Computed values

At the B2GP-PLYP-D3(BJ)//ωB97X-D3(BJ) level, the gas-phase dissociation C2F3Br → CF2CBr + F (parent molecule: bromotrifluoroethylene) (remark: not checked against measurements) shows an energy required to break the bond at T = 0 K of 4.94 eV.
According to r²SCAN+rVV10//rev-vdW-DF2, the reaction CH2N* → HCN* + H* on Ir(111) (remark: not checked against measurements) has an energy of reaction with all species adsorbed separately of 0.24 eV.
At the r2SCAN level, the sulfur-tin pair (S$_{\mathrm{O}}$–Sn$_{\mathrm{Zn}}$) in zinc oxide (charge +2, C3v symmetry, atom: the defect's S, with 3 Zn and 1 Sn as neighbours) (remark: further local modes may be missing) shows a highest single-atom vibrational wavenumber with all other atoms frozen of 342 cm⁻¹, an Einstein wavenumber along the intermediate principal axis (all other atoms fixed) of 310 cm⁻¹ and an Einstein wavenumber along the softest principal axis (all other atoms fixed) of 310 cm⁻¹.
According to LAK with a full core hole on r²SCAN geometries, an O atom (neighbours Ga at 1.84 Å (which has 4 O), In at 2.11 Å (5 O), In at 2.21 Å (6 O); 2.57 Å from the defect) at an O vacancy (charge 0; the missing O was bonded to 2 In and 2 Ga; nearest metals Ga at 1.8 Å, In at 1.9 Å, Ga at 2.2 Å, In at 2.7 Å and Ga at 3.3 Å) in a-In-Ga-O (cation ratio In:Ga = 3:1) (smeared by 1 eV, energy axis anchored to the peak position measured for ZnO) (remark: not checked against measurements; a learned potential made the glass; it may ionize in a larger cell) has an O K-edge absorption cross section at the 1st of 3 peaks of 1.20 Mb, a X-ray absorption cross-section σ at the 2nd of 3 O K-edge peaks of 0.70 Mb and an O K-edge XANES intensity at the top of peak 3 of 3 (as a cross section) of 0.47 Mb.
At the ωB97M-V//ωB97X-D3(BJ) level, the loss of H⁻ from MgHCl on gas-phase electron attachment to leave neutral MgCl (remark: not checked against measurements) shows a thermochemical threshold E$_{th}$(0 K) of 2.28 eV.
At the ωB97M(2)//PBE0-D3(BJ) level, the gas-phase reaction La(nacnac)3 → La(nacnac)2 + nacnac (nacnac: N,N'-dimethyl-2,4-pentanediiminato) (remark: not checked against measurements; the functionals disagree widely) shows a BDE_298 of 455.8 kJ/mol.
At the r²SCAN+rVV10 level, Ti(NMe2)4 adsorbed on bare Mo(110) (intact molecule, surface coverage 0.89 nm^-2) shows a net Bader charge of the adsorbate of -0.58 e and an adsorption-induced work function change of -1.65 eV.
According to B2GP-PLYP-D3(BJ)//ωB97X-D3(BJ), the gas-phase ion-pair formation e⁻ + Si(OH)3(OMe) → Si(OH)3⁺ + OCH3⁻ + e⁻ (remark: not checked against measurements) has a thermochemical threshold E$_{th}$(0 K) of 10.48 eV.